{"formula": "nickel(III) phosphate (NiPO4)", "sg": "Cmcm", "xc": "r2SCAN+rVV10", "volume [Å³/atom]": 10}
{"formula": "CsMnSbO4", "sg": "P4/nmm", "xc": "r2SCAN+U", "volume [Å³/atom]": 15}
{"formula": "Fe3Ni4As4", "sg": "C2/m", "xc": "DFT-r2SCAN", "volume [Å³/atom]": 14}
{"formula": "ThZrCl8", "sg": "I-4", "xc": "r2SCAN+rVV10", "volume [Å³/atom]": 24}
{"formula": "HgHfF6", "sg": "P42/mcm", "xc": "DFT-HSE06", "volume [Å³/atom]": 14}
{"formula": "GeSi2O6", "sg": "Fdd2", "xc": "DFT-r2SCAN", "volume [Å³/atom]": 15}
{"formula": "Ti2N2IF", "sg": "C2/c", "xc": "r2SCAN+rVV10", "volume [Å³/atom]": 18}
{"formula": "CsAs4O6F", "sg": "P1", "xc": "rev-vdW-DF2", "volume [Å³/atom]": 19}